Simulation summary

Task: estimate the GW (G0W0 from r²SCAN) result for Pb4CdSTe4 (space group R-3m, rhombohedral).
Answer: calculated band gap Eg 0.9 eV